Formula	System	Method	Remark	Net s spin on the atom (in its PAW sphere) [electrons]	Net p spin on the atom (in its PAW sphere) [electrons]
amorphous form of InGaZnO4	O atom (neighbours Ga at 1.83 Å (which has 3 O), Ga at 1.92 Å (5 O), In at 2.17 Å (5 O); 2.92 Å from the defect) at an O vacancy holding one H (charge 0; as H on metal; the missing O was bonded to 1 Ga and 3 Zn; nearest metals Zn at 1.7 Å, Zn at 1.9 Å, Ga at 2.1 Å, Zn at 2.2 Å and In at 3.4 Å)	HSE06 on r2SCAN geometries	a learned potential made the glass; it may ionize in a larger cell; this form is never the stable one in HSE06	0.005	0.027